DFT results

Task: estimate the r2SCAN result for CsAlMo2O8 (space group P-4).
Answer: net magnetization 0.00 μ_B/atom